Computed values

DFT-r2SCAN gives rhombohedral Ag4PbP10 (space group #160) a relative coherence contribution to the lattice thermal conductivity at 300 K (r2SCAN) of 5 %, a mean phonon Γ/ω (r2SCAN, 300 K) of 1.8 %, a maximum directional lattice thermal conductivity at 300 K from the Boltzmann transport equation with r2SCAN of 2.21 W/m-K, a phonon MFP at 50% of cumulative κ_L at 300 K from the Boltzmann transport equation with r2SCAN of 49.5 nm, a r2SCAN-BTE orientationally averaged lattice thermal conductivity at 300 K in the isotopically pure limit of 1.92 W/m-K and a four-phonon scattering fraction for heat-carrying modes at 300 K from the Boltzmann transport equation with r2SCAN of 17 %.
DFT-r2SCAN gives tetragonal BaAg2Hg2O4 (space group #125) a relative coherence contribution to the lattice thermal conductivity at 300 K (r2SCAN) of 15 %, a ratio of largest to smallest principal lattice thermal conductivity at 300 K from the phonon Boltzmann equation at the r²SCAN level of 1.26, a smallest principal value of the lattice thermal conductivity tensor at 300 K from the Boltzmann transport equation with r²SCAN of 1.29 W/m-K, a mean phonon Γ/ω (r2SCAN, 300 K) of 4.3 %, a maximum directional lattice thermal conductivity at 300 K from the Boltzmann transport equation with r2SCAN of 1.63 W/m-K and a phonon MFP at 50% of cumulative κ_L at 300 K from the Boltzmann transport equation with r2SCAN of 15.8 nm.